## one added water molecule (whole or as two hydroxyls) in amorphous In-Ga-Zn oxide (In:Ga:Zn = 5:1:6), at a site beside a void where it rests at charge 0 as two hydroxyls, with O bonded to Zn at 2.06 Å, In at 2.23 Å, In at 2.42 Å, and O bonded to Zn at 1.93 Å, Zn at 1.98 Å, Zn at 2.13 Å, Fermi level at the conduction band minimum, against water vapour
DD-PBE0 results
remark: a learned potential made the glass; not checked against measurements, and a related check on crystals missed; without dispersion; one site in one model
defect formation energy E^f[X^q] for q = 0: -1.51 eV

## Sr2Cu6P5 [I4/mmm], r2SCAN structure
hybrid DFT (HSE06) results
ballistic conductance per unit area across the (001) plane: 0.173 ×10¹⁵ S/m²
ballistic conductance per unit area across the (100) plane: 0.235 ×10¹⁵ S/m²
ballistic conductance per unit area across the (110) plane: 0.226 ×10¹⁵ S/m²
ballistic conductance per unit area across the (101) plane: 0.236 ×10¹⁵ S/m²
ballistic conductance per unit area across the (111) plane: 0.226 ×10¹⁵ S/m²

## the gas-phase reaction ZrCl4 + H2O → ZrCl3(OH) + HCl
transition-state theory on CCSD(T)//PBE0-D3(BJ) results
remark: not checked against measurements; the barrier from the reactants' complex may be much higher
log10 of the rate per molecule in s⁻¹ at a co-reactant partial pressure of 100 Pa and 200 °C: 1.3
log10 of the rate per molecule in s⁻¹ at a co-reactant partial pressure of 100 Pa and 300 °C: 1.7
log10 of the rate per molecule in s⁻¹ at a co-reactant partial pressure of 100 Pa and 400 °C: 2.0

## AlN(10-10), with one NH2 on each top Al and one H on each top N, band of the antisymmetric N-C stretch of CH3 bonded to N (mixed with the skeletal bend at Hf bonded to five N; 2 modes per cell) at the reacting site after the step N-H* + Hf(NMe2)4 → N-Hf(NMe2)3* + HNMe2, 0.9 nm² cell
DFT (PBEsol) results
remark: the product may have lower forms
mean internuclear distance r of the bonds taking part in the stretch: 1.443 Å

## the reaction Ti(CH3CH(CH3)O)2* → Ti(CH3CH(CH3)O)(CH3C(CH3)O)* + H* on Al-terminated Al3Ti(110)
rev-vdW-DF2 results
remark: this method missed its lab check; the barrier may be too low, as DFT didn't follow the whole path
energy barrier for the surface reaction from the adsorbed initial state: 0.89 eV

## adsorbate-free Ru (0001) facet, Ru atom (in C10H9Ru; bonded to 8 C, and to 3 Ru of the surface) of reacted RuCp2 (split into C10H9Ru (on Ru) and H (on Ru)), coverage 0.99 per nm²
RPBE ΔSCF on r2SCAN+rVV10 geometries results
remark: not checked against measurements; other products may be lower; less sure for a transition metal in a compound
core-level Ru 3d5/2 binding-energy shift (relative to Ru bonded to 10 C in gaseous RuCp2, after adding the adsorbate-free surface's work function): -0.72 eV

## gaseous CrH, name: chromium monohydride
r2SCAN-D4//ωB97X-D3(BJ) results
remark: not checked against measurements; a ground state's spin is unsure
adiabatic electron affinity (AEA): 0.37 eV
vertical photodetachment energy of the anion: 0.39 eV

## gas-phase electron-impact dissociative ionization SrI2 + e⁻ → I⁺ + SrI + 2e⁻
r2SCAN-D4//ωB97X-D3(BJ) results
remark: not checked against measurements
thermodynamic threshold energy at 0 K: 14.08 eV

## reaction Si2H6* → SiH3SiH2* + H* on Si-terminated CoSi2(111) precovered with 6.3 CH2CHCH2 per nm², 1.12 nm² cell
harmonic transition-state theory on RPBE//rev-vdW-DF2 results
remark: the surface itself rearranges; the search may have missed a lower arrangement of the layer; the barrier may be too low, as DFT didn't follow the whole path; a lower path may have been missed; the reactant is unbound in this method, so this means little
log10 of the forward rate constant in s⁻¹ at 200 °C: -16.5
log10 of the forward rate constant in s⁻¹ at 300 °C: -11.7
log10 of the forward rate constant in s⁻¹ at 400 °C: -8.4

## 2H-moly disulfide [P63/mmc], Ti interstitial defect, in the growth that favours it most, with chemical potentials relative to the elements of -1.96 eV for Ti
r2SCAN+rVV10 with HSE06 band edges results
remark: a lower state may be missing; not checked against measurements
defect formation energy of the +3 charge state for EF at the valence band edge: 0.61 eV
defect formation energy of the +2 charge state for EF at the valence band edge: 0.80 eV
defect formation energy of the +1 charge state for EF at the valence band edge: 1.98 eV
formation energy with the Fermi level at midgap: 2.28 eV

## gaseous Al(OSiH2OSiH2OSiH2OSiH2CH3)(CH3)2
ωB97X-D3(BJ) results
dipole moment μ: 3.85 D

## amorphous In-Ga-Zn oxide (In:Ga:Zn = 1:1:2), O atom (bonded to 1 In, 1 Ga and 1 Zn; 2.75 Å from the defect) at an O vacancy holding two H (charge +2; as one H on metal and a hydroxyl; the missing O was bonded to 1 In, 1 Ga and 2 Zn; nearest metals In at 2.0 Å, Zn at 2.2 Å, Zn at 2.4 Å, Ga at 2.6 Å and Zn at 3.5 Å)
DFT (r2SCAN) results
remark: such values missed their lab check; a learned potential made the glass; includes a lasting rearrangement of the glass; the sign means little, as η is near 1
C_Q(¹⁷O): 3.35 MHz
quadrupole asymmetry parameter η: 0.99

## gas-phase dissociative electron attachment e⁻ + Si(iBu)Cl3 → SiCl3⁻ + iBu
r2SCAN-D4//ωB97X-D3(BJ) results
remark: not checked against measurements
thermodynamic threshold energy at 0 K: 0.84 eV

## a-InGaO (In:Ga = 3:1), In atom (with a share of the trapped electrons; neighbours O at 2.10, 2.12, 2.21, 2.30 and 2.40 Å; nearest metal In at 2.80 Å; 2.69 Å from the defect) at interstitial H (charge -1; as a hydroxyl; nearest metals In at 2.7 Å, In at 2.7 Å, In at 2.7 Å, In at 2.8 Å and In at 2.9 Å)
LAK ΔSCF on r2SCAN geometries results
remark: not checked against measurements; a learned potential made the glass; it may ionize in a larger cell; metals trap two of the electrons, and in HSE06 such forms are almost never as stable as charge +1; without the cell's charged background, about 0.2 eV higher per unit of positive charge
indium 3d core-level binding energy minus its mean value in the film without defects: -0.91 eV

## disilicon dinitride oxide [Cmc21], C substitutional on N next to a vacancy on the N sublattice, charge +3, spin 1/2, about C1 symmetry, nucleus: N with 3 Si at 1.64 to 1.76 Å, 2.88 Å from the atom with the most spin
PBEsol on HSE06 geometries results
¹⁴N Fermi contact hyperfine constant: 5.81 MHz
dipolar hyperfine coupling T of ¹⁴N (A∥ = A_iso + 2T): 2.28 MHz
¹⁴N nuclear quadrupole coupling constant: -1.91 MHz
local spin population from Voronoi analysis: 0.042 electrons

## orthorhombic Pca2_1 HfO2 with Y and Si on 12.5% and 6.25% of the cation sites and compensating V_O on 3.12% of the O sites, stress-free, one quasi-random Hf26Y4Si2O62 cell, single domain, axis 1 the long one and 3 along the polarization as counted from fluorite
r2SCAN+rVV10 results
remark: not checked against measurements; the polar phase is strongly distorted; functionals disagree widely
piezoelectric charge coefficient (d33): -2.7 pm/V
film piezoelectric modulus d33,f under substrate clamping, along c: -4.80 pm/V

## amorphous HfO2 with 6.7 OH per nm², reaction [C4H9O3P]H* + HfCp(NMe2)3 → [C4H9O3P]Hf(C5H5)(NMe2)2* + HNMe2 (HfCp(NMe2)3 = (cyclopentadienyl)tris(dimethylamido)hafnium) at a full inhibitor layer of butylphosphonic acid (bound by BuPO3H2 + OH* → PC4H10O3* + H2O; 3.3 per nm²), less one molecule per cell,, 1.19 nm² cell
optB88-vdW//r2SCAN+rVV10 results
remark: not checked against measurements; from a constrained structure, not a true saddle; one patch of a glass that a learned potential made
transition-state level, with the zero of energy at the separated reactants: -1.03 eV
activation energy from the adsorbed state: 0.47 eV

## second transition state in the aqueous cleavage of the Ge-Ge bond of GeH(OH)2-GeH3 (a cluster model of germanium) by HF, 3 further explicit waters, etchant at 1 mol/L, associative path; at this point: Ge-Ge breaks
ωB97M-V/SMD//B3LYP-D4 results
bond order (Wiberg) of the Ge–Ge linkage to the departing fragment: 0.08
central Ge atomic charge (IAO): 1.54 e
IAO charge on the leaving Ge: -0.37 e

## the reaction Mo(N(CH3)2)4* → Mo(CH3NCH2)(N(CH3)2)3* + H* on Mo(110) precovered with 9.1 C per nm², 1.75 nm² cell
RPBE//rev-vdW-DF2 results
remark: the layer has a lower arrangement that the search missed; the surface itself rearranges; counts from the reactant's rearranged layer; may include a further rebuilding of the surface
saddle-point energy with respect to the gaseous reactant: -0.64 eV

## (0001)-oriented α-Al2O3 with a hydroxylated surface (15.3 bridging OH sites/nm²), band of the O-H stretch of weakly hydrogen-bonded OH bonded to two Al and Hf (2 modes per cell) at the reacting site after the step O-H* + O-HfCl3* → (O)2HfCl2* + HCl (earlier: HfCl4 binds at O-H and loses Cl as HCl), 1.4 nm² cell
r2SCAN+rVV10 results
remark: the product may have lower forms
mean internuclear distance r of the bonds taking part in the stretch: 0.969 Å
axial component of the bond's Cartesian interatomic force constant: 45.4 eV/Å²
hydrogen-bond length from H to Cl or O: 2.31 Å

## the product complex of the gas-phase ligand exchange MoO2I2 + Si2H6 → MoH(O)2I + SiH3SiH2I, singlet
PW6B95-D3(BJ)//ωB97X-D3(BJ) results
remark: not checked against measurements
ΔH_298 with respect to the isolated reactants: 38.6 kJ mol⁻¹

## gas-phase dissociative electron attachment e⁻ + Ta(tBu)Cl4 → TaCl4⁻ + tBu
B2GP-PLYP-D3(BJ)//ωB97X-D3(BJ) results
remark: not checked against measurements; a ground state's spin is unsure
thermodynamic threshold energy at 0 K: 0.34 eV

## NH2/NH-terminated β-Si3N4(0001) (6.0 and 6.0 nm⁻², respectively), etch step (*N)2(*NH)SiF + ClF3(g) → (*N)2SiF2 + *NH(ClF2) (ClF3 breaking the Si-N back bond (to *NH)), 1.50 nm² cell
r2SCAN+rVV10 results
ZPVE correction to ΔE_rxn (product relative to separated reactants): 0.02 eV

## a single Mo adatom on two layers of pseudomorphic Mo on W(110)
r2SCAN+rVV10 results
remark: the added element's arrangement is assumed
shortest adatom–Mo bond length at the saddle point of the hop with the lowest activation energy: 2.33 Å
height above the topmost atom of the clean surface at the saddle point of the lowest-barrier hop: 1.82 Å
Bader charge at the transition state for the most favourable hop: -0.08 e
magnitude of the adatom's Hirshfeld magnetic moment (spin only) at the easiest hop's transition state: 0.00 μ_B